Calculated properties

HfNiGa<sub>2</sub> (Cmcm)
functional: r2SCAN meta-GGA
unscreened free-carrier plasma energy ħω_p: 3.77 eV
smallest principal Drude plasma energy ħω_p: 3.19 eV
ħω of the lowest plasmon: 16.04 eV
absorptance averaged over the solar spectrum in the opaque limit: 47 %
T<sub>lum</sub> (film thickness 10 nm): 24 %
energy width ΔE of the hyperbolic window: 0.00 eV

Y<sub>4</sub>NbN<sub>5</sub> (I4)
functional: r2SCAN meta-GGA
unscreened free-carrier plasma energy ħω_p: 4.25 eV
smallest principal Drude plasma energy ħω_p: 3.98 eV
ħω of the lowest plasmon: 1.77 eV
width of the transparency window above the plasmon: 0.00 eV
absorptance averaged over the solar spectrum in the opaque limit: 53 %
T<sub>lum</sub> (film thickness 10 nm): 79 %

AgSnTeSe (R-3m)
functional: r2SCAN+rVV10
unscreened free-carrier plasma energy ħω_p: 3.41 eV
smallest principal Drude plasma energy ħω_p: 2.66 eV
ħω of the lowest plasmon: 14.41 eV
absorptance averaged over the solar spectrum in the opaque limit: 60 %
T<sub>lum</sub> (film thickness 10 nm): 32 %
energy width ΔE of the hyperbolic window: 0.00 eV

WMnRh<sub>2</sub> (P4/mmm)
functional: r2SCAN meta-GGA
unscreened free-carrier plasma energy ħω_p: 5.21 eV
smallest principal Drude plasma energy ħω_p: 4.85 eV
ħω of the lowest plasmon: 10.09 eV
absorptance averaged over the solar spectrum in the opaque limit: 37 %
T<sub>lum</sub> (film thickness 10 nm): 10 %
energy width ΔE of the hyperbolic window: 0.00 eV

Ba<sub>2</sub>AgAu<sub>2</sub> (C2/m)
functional: r2SCAN meta-GGA
unscreened free-carrier plasma energy ħω_p: 2.82 eV
smallest principal Drude plasma energy ħω_p: 2.40 eV
ħω of the lowest plasmon: 7.34 eV
quasi-static Q<sub>LSPR</sub> (−ε<sub>1</sub>/ε<sub>2</sub>) at 633 nm: 0.45
absorptance averaged over the solar spectrum in the opaque limit: 46 %
T<sub>lum</sub> (film thickness 10 nm): 44 %

LaRh3P (I4mm)
functional: r2SCAN meta-GGA
unscreened free-carrier plasma energy ħω_p: 3.31 eV
smallest principal Drude plasma energy ħω_p: 3.09 eV
ħω of the lowest plasmon: 9.19 eV
absorptance averaged over the solar spectrum in the opaque limit: 42 %
T<sub>lum</sub> (film thickness 10 nm): 19 %
energy width ΔE of the hyperbolic window: 0.00 eV

La<sub>2</sub>Ir<sub>5</sub>P<sub>3</sub> (Ibam)
functional: r2SCAN meta-GGA
unscreened free-carrier plasma energy ħω_p: 2.32 eV
smallest principal Drude plasma energy ħω_p: 1.85 eV
ħω of the lowest plasmon: 16.38 eV
absorptance averaged over the solar spectrum in the opaque limit: 47 %
T<sub>lum</sub> (film thickness 10 nm): 27 %
energy width ΔE of the hyperbolic window: 0.00 eV

TaCoB4 (P6/mmm)
functional: r2SCAN meta-GGA
unscreened free-carrier plasma energy ħω_p: 3.13 eV
smallest principal Drude plasma energy ħω_p: 2.78 eV
ħω of the lowest plasmon: 11.28 eV
absorptance averaged over the solar spectrum in the opaque limit: 44 %
T<sub>lum</sub> (film thickness 10 nm): 23 %
energy width ΔE of the hyperbolic window: 0.00 eV

Ru<sub>2</sub>GaGe (P4/mmm)
functional: r2SCAN meta-GGA
unscreened free-carrier plasma energy ħω_p: 6.89 eV
smallest principal Drude plasma energy ħω_p: 6.83 eV
ħω of the lowest plasmon: 20.89 eV
absorptance averaged over the solar spectrum in the opaque limit: 41 %
T<sub>lum</sub> (film thickness 10 nm): 29 %
energy width ΔE of the hyperbolic window: 0.00 eV

YCoNiSi<sub>2</sub> (I-4m2)
functional: r2SCAN meta-GGA
unscreened free-carrier plasma energy ħω_p: 5.04 eV
smallest principal Drude plasma energy ħω_p: 4.47 eV
ħω of the lowest plasmon: 17.06 eV
quasi-static Q<sub>LSPR</sub> (−ε<sub>1</sub>/ε<sub>2</sub>) at 633 nm: 0.18
absorptance averaged over the solar spectrum in the opaque limit: 46 %
T<sub>lum</sub> (film thickness 10 nm): 42 %

ScPd8Cu2 (C2/m)
functional: r2SCAN meta-GGA
unscreened free-carrier plasma energy ħω_p: 3.72 eV
smallest principal Drude plasma energy ħω_p: 3.13 eV
ħω of the lowest plasmon: 8.30 eV
quasi-static Q<sub>LSPR</sub> (−ε<sub>1</sub>/ε<sub>2</sub>) at 633 nm: 0.32
absorptance averaged over the solar spectrum in the opaque limit: 36 %
T<sub>lum</sub> (film thickness 10 nm): 21 %

Ag<sub>2</sub>Au<sub>3</sub>Ge (P2<sub>1</sub>/m)
functional: r2SCAN meta-GGA
unscreened free-carrier plasma energy ħω_p: 5.39 eV
smallest principal Drude plasma energy ħω_p: 4.42 eV
quasi-static Q<sub>LSPR</sub> (−ε<sub>1</sub>/ε<sub>2</sub>) at 633 nm: 0.40
absorptance averaged over the solar spectrum in the opaque limit: 31 %
T<sub>lum</sub> (film thickness 10 nm): 18 %
energy width ΔE of the hyperbolic window: 0.00 eV

Y<sub>2</sub>Pt<sub>9</sub>Al (Cmmm)
functional: r2SCAN meta-GGA
unscreened free-carrier plasma energy ħω_p: 4.11 eV
smallest principal Drude plasma energy ħω_p: 3.95 eV
quasi-static Q<sub>LSPR</sub> (−ε<sub>1</sub>/ε<sub>2</sub>) at 633 nm: 0.25
absorptance averaged over the solar spectrum in the opaque limit: 36 %
T<sub>lum</sub> (film thickness 10 nm): 20 %
energy width ΔE of the hyperbolic window: 0.00 eV

Sr<sub>2</sub>Ni<sub>3</sub>PtGe<sub>4</sub> (P-4m2)
functional: r2SCAN meta-GGA
unscreened free-carrier plasma energy ħω_p: 4.59 eV
smallest principal Drude plasma energy ħω_p: 3.13 eV
ħω of the lowest plasmon: 14.87 eV
quasi-static Q<sub>LSPR</sub> (−ε<sub>1</sub>/ε<sub>2</sub>) at 633 nm: 0.65
absorptance averaged over the solar spectrum in the opaque limit: 37 %
T<sub>lum</sub> (film thickness 10 nm): 42 %

Sr<sub>2</sub>Pd<sub>4</sub>InBi<sub>3</sub> (P-4m2)
functional: r2SCAN+rVV10
unscreened free-carrier plasma energy ħω_p: 4.37 eV
smallest principal Drude plasma energy ħω_p: 3.20 eV
ħω of the lowest plasmon: 11.10 eV
quasi-static Q<sub>LSPR</sub> (−ε<sub>1</sub>/ε<sub>2</sub>) at 633 nm: 0.92
absorptance averaged over the solar spectrum in the opaque limit: 39 %
T<sub>lum</sub> (film thickness 10 nm): 53 %

TiRhAuZn (P4mm)
functional: r2SCAN meta-GGA
unscreened free-carrier plasma energy ħω_p: 4.41 eV
smallest principal Drude plasma energy ħω_p: 4.31 eV
ħω of the lowest plasmon: 11.79 eV
quasi-static Q<sub>LSPR</sub> (−ε<sub>1</sub>/ε<sub>2</sub>) at 633 nm: 0.20
absorptance averaged over the solar spectrum in the opaque limit: 40 %
T<sub>lum</sub> (film thickness 10 nm): 27 %

Pd<sub>3</sub>InSn<sub>2</sub> (P2<sub>1</sub>/m)
functional: r2SCAN meta-GGA
unscreened free-carrier plasma energy ħω_p: 5.71 eV
smallest principal Drude plasma energy ħω_p: 3.27 eV
ħω of the lowest plasmon: 13.08 eV
quasi-static Q<sub>LSPR</sub> (−ε<sub>1</sub>/ε<sub>2</sub>) at 633 nm: 0.33
absorptance averaged over the solar spectrum in the opaque limit: 34 %
T<sub>lum</sub> (film thickness 10 nm): 29 %

CuMn<sub>2</sub>S<sub>4</sub> (Fd-3m)
functional: r2SCAN meta-GGA
unscreened free-carrier plasma energy ħω_p: 2.25 eV
ħω of the lowest plasmon: 20.52 eV
absorptance averaged over the solar spectrum in the opaque limit: 58 %
T<sub>lum</sub> (film thickness 10 nm): 47 %
average imaginary part of the interband relative permittivity (800–2500 nm): 16

TaNbSe (P4/nmm)
functional: r2SCAN+rVV10
unscreened free-carrier plasma energy ħω_p: 3.11 eV
smallest principal Drude plasma energy ħω_p: 2.37 eV
ħω of the lowest plasmon: 21.78 eV
quasi-static Q<sub>LSPR</sub> (−ε<sub>1</sub>/ε<sub>2</sub>) at 633 nm: 0.08
absorptance averaged over the solar spectrum in the opaque limit: 44 %
T<sub>lum</sub> (film thickness 10 nm): 30 %

AuIn<sub>2</sub> (C2/m)
functional: r2SCAN meta-GGA
unscreened free-carrier plasma energy ħω_p: 6.73 eV
smallest principal Drude plasma energy ħω_p: 5.58 eV
ħω of the lowest plasmon: 10.92 eV
quasi-static Q<sub>LSPR</sub> (−ε<sub>1</sub>/ε<sub>2</sub>) at 633 nm: 0.59
absorptance averaged over the solar spectrum in the opaque limit: 25 %
T<sub>lum</sub> (film thickness 10 nm): 13 %

Sc<sub>3</sub>P<sub>2</sub>Se (P6<sub>3</sub>/mmc)
functional: r2SCAN meta-GGA
unscreened free-carrier plasma energy ħω_p: 3.24 eV
smallest principal Drude plasma energy ħω_p: 0.83 eV
ħω of the lowest plasmon: 17.94 eV
threshold photon energy ħω_ib for interband absorption: 0.68 eV
absorptance averaged over the solar spectrum in the opaque limit: 60 %
T<sub>lum</sub> (film thickness 10 nm): 48 %

LiNb<sub>2</sub>O<sub>5</sub> (Cmcm)
functional: r2SCAN meta-GGA
unscreened free-carrier plasma energy ħω_p: 1.90 eV
smallest principal Drude plasma energy ħω_p: 0.25 eV
ħω of the lowest plasmon: 2.17 eV
width of the transparency window above the plasmon: 2.83 eV
absorptance averaged over the solar spectrum in the opaque limit: 64 %
T<sub>lum</sub> (film thickness 10 nm): 96 %

Sc4Ru3Cu (P4/mmm)
functional: r2SCAN meta-GGA
unscreened free-carrier plasma energy ħω_p: 4.73 eV
smallest principal Drude plasma energy ħω_p: 4.54 eV
ħω of the lowest plasmon: 11.44 eV
quasi-static Q<sub>LSPR</sub> (−ε<sub>1</sub>/ε<sub>2</sub>) at 633 nm: 0.10
absorptance averaged over the solar spectrum in the opaque limit: 41 %
T<sub>lum</sub> (film thickness 10 nm): 32 %

Zr<sub>4</sub>InSnN<sub>2</sub> (P-6m2)
functional: r2SCAN meta-GGA
unscreened free-carrier plasma energy ħω_p: 4.22 eV
smallest principal Drude plasma energy ħω_p: 2.60 eV
ħω of the lowest plasmon: 14.50 eV
absorptance averaged over the solar spectrum in the opaque limit: 42 %
T<sub>lum</sub> (film thickness 10 nm): 22 %
energy width ΔE of the hyperbolic window: 0.00 eV

MgPd<sub>3</sub> (Fm-3m)
functional: r2SCAN meta-GGA
unscreened free-carrier plasma energy ħω_p: 2.73 eV
ħω of the lowest plasmon: 6.90 eV
quasi-static Q<sub>LSPR</sub> (−ε<sub>1</sub>/ε<sub>2</sub>) at 633 nm: 0.31
absorptance averaged over the solar spectrum in the opaque limit: 39 %
T<sub>lum</sub> (film thickness 10 nm): 23 %
average imaginary part of the interband relative permittivity (800–2500 nm): 39

Y<sub>8</sub>GaTe<sub>4</sub>Se<sub>3</sub> (R-3m)
functional: r2SCAN+rVV10
unscreened free-carrier plasma energy ħω_p: 2.73 eV
smallest principal Drude plasma energy ħω_p: 2.10 eV
ħω of the lowest plasmon: 15.94 eV
quasi-static Q<sub>LSPR</sub> (−ε<sub>1</sub>/ε<sub>2</sub>) at 633 nm: 0.01
absorptance averaged over the solar spectrum in the opaque limit: 55 %
T<sub>lum</sub> (film thickness 10 nm): 57 %

Sc<sub>3</sub>RhCu<sub>2</sub> (P-3m1)
functional: r2SCAN meta-GGA
unscreened free-carrier plasma energy ħω_p: 4.64 eV
smallest principal Drude plasma energy ħω_p: 4.43 eV
ħω of the lowest plasmon: 12.92 eV
quasi-static Q<sub>LSPR</sub> (−ε<sub>1</sub>/ε<sub>2</sub>) at 633 nm: 0.36
absorptance averaged over the solar spectrum in the opaque limit: 40 %
T<sub>lum</sub> (film thickness 10 nm): 48 %

HfNi<sub>15</sub>Si<sub>4</sub> (P4/mmm)
functional: r2SCAN meta-GGA
unscreened free-carrier plasma energy ħω_p: 1.82 eV
smallest principal Drude plasma energy ħω_p: 1.29 eV
ħω of the lowest plasmon: 19.29 eV
quasi-static Q<sub>LSPR</sub> (−ε<sub>1</sub>/ε<sub>2</sub>) at 633 nm: 0.31
absorptance averaged over the solar spectrum in the opaque limit: 37 %
T<sub>lum</sub> (film thickness 10 nm): 18 %

SrCaNi<sub>2</sub> (Amm2)
functional: r2SCAN meta-GGA
unscreened free-carrier plasma energy ħω_p: 3.11 eV
smallest principal Drude plasma energy ħω_p: 2.51 eV
ħω of the lowest plasmon: 7.23 eV
quasi-static Q<sub>LSPR</sub> (−ε<sub>1</sub>/ε<sub>2</sub>) at 633 nm: 0.04
absorptance averaged over the solar spectrum in the opaque limit: 49 %
T<sub>lum</sub> (film thickness 10 nm): 31 %

Mn<sub>2</sub>Co<sub>2</sub>Pd<sub>2</sub>GaAl (P-4m2)
functional: r2SCAN meta-GGA
unscreened free-carrier plasma energy ħω_p: 5.69 eV
ħω of the lowest plasmon: 15.56 eV
absorptance averaged over the solar spectrum in the opaque limit: 45 %
T<sub>lum</sub> (film thickness 10 nm): 23 %
energy width ΔE of the hyperbolic window: 0.00 eV
average imaginary part of the interband relative permittivity (800–2500 nm): 5.9

La<sub>3</sub>Pt<sub>2</sub>Cu<sub>4</sub> (C2/m)
functional: r2SCAN meta-GGA
unscreened free-carrier plasma energy ħω_p: 3.93 eV
smallest principal Drude plasma energy ħω_p: 3.47 eV
ħω of the lowest plasmon: 11.54 eV
quasi-static Q<sub>LSPR</sub> (−ε<sub>1</sub>/ε<sub>2</sub>) at 633 nm: 0.03
absorptance averaged over the solar spectrum in the opaque limit: 42 %
T<sub>lum</sub> (film thickness 10 nm): 34 %

Y<sub>2</sub>CuSn<sub>3</sub> (Fmmm)
functional: r2SCAN meta-GGA
unscreened free-carrier plasma energy ħω_p: 3.08 eV
smallest principal Drude plasma energy ħω_p: 2.65 eV
ħω of the lowest plasmon: 13.69 eV
quasi-static Q<sub>LSPR</sub> (−ε<sub>1</sub>/ε<sub>2</sub>) at 633 nm: 0.07
absorptance averaged over the solar spectrum in the opaque limit: 45 %
T<sub>lum</sub> (film thickness 10 nm): 21 %